Calculated properties

With r²SCAN, we obtain for loellingite iron diarsenide an electronic dielectric constant of 21.8, an ε_ionic of 13.4, an index of refraction of 4.67, a birefringence Δn of 0.524, a reflectance in the transparent region below the gap of 0.419 and an electronic polarizability α_e of 9.39 Å³ per formula unit.

With HSE, we obtain for Ca3CuIrO6 (C2/c) an electronic dielectric constant of 4.48, an index of refraction of 2.12, a birefringence Δn of 0.230, a reflectance in the transparent region below the gap of 0.128 and an electronic polarizability α_e of 17.3 Å³ per formula unit.

With HSE, we obtain for Rb₃Sc₂Cl₉ (#167) an electronic dielectric constant of 2.82, an index of refraction of 1.68, a birefringence Δn of 0.002, a reflectance in the transparent region below the gap of 0.064 and an electronic polarizability α_e of 34.4 Å³ per formula unit.

With HSE, we obtain for Zn₄MnTe₄Se (#82) an electronic dielectric constant of 6.89, an index of refraction of 2.63, a birefringence Δn of 0.001, a reflectance in the transparent region below the gap of 0.201 and an electronic polarizability α_e of 43.4 Å³ per formula unit.